| Formula | Symmetry | Case | Method | Energy of the lowest-lying plasmon mode for the most conducting or the mean polarization [eV] |
|---|---|---|---|---|
| Zr4RuPt | I422, no. 97 | wavelength: 633, thickness: 10 | r2SCAN, for the best-conducting or the mean polarisation | 15.90 |
| PtZnAs | F-43m, no. 216 | - | r2SCAN, for the best-conducting or the mean polarisation | 15.78 |
| TaTe4 | P4/mcc, no. 124 | - | r2SCAN+rVV10, for the best-conducting or the mean polarisation | 0.90 |
| AcTh2BiSb2 | P-3m1, no. 164 | wavelength: 633, thickness: 10 | r2SCAN, for the best-conducting or the mean polarisation | 1.15 |
| LaGa2Al2 | I4/mmm, no. 139 | wavelength: 633, thickness: 10 | r2SCAN, for the best-conducting or the mean polarisation | 13.70 |
| GaAl2Ge3 | P2/m, no. 10 | - | r2SCAN, for the best-conducting or the mean polarisation | 16.51 |
| Nb4C2PCl2 | R3m | wavelength: 633, thickness: 10 | r2SCAN+rVV10, for the best-conducting or the mean polarisation | 9.22 |
| HgNbS2 | Pmc21, no. 26 | - | r2SCAN+rVV10, for the best-conducting or the mean polarisation | 1.90 |
| Sc2Ir6C | Fm-3m | - | r2SCAN, for the best-conducting or the mean polarisation | 14.21 |
| AgMoO3 | Pm-3m, no. 221 | wavelength: 633, thickness: 200 | PBEsol, for the best-conducting or the mean polarisation | 1.78 |
| MgCuGa | Pnma, no. 62 | - | r2SCAN+rVV10, for the best-conducting or the mean polarisation | 14.01 |
| Pt2InS3 | P-3m1, no. 164 | - | r2SCAN, for the best-conducting or the mean polarisation | 20.69 |